Within HSE06 hybrid DFT, an O vacancy near the interface of the (001) face of monoclinic HfO2 on amorphous SiO2 (0.5 Å from interface 2 in m-HfO2) (remark: one site in one model; this method missed its lab check) is found to have a transition level above valence band of monoclinic HfO2 (0/-1) of 5.19 eV.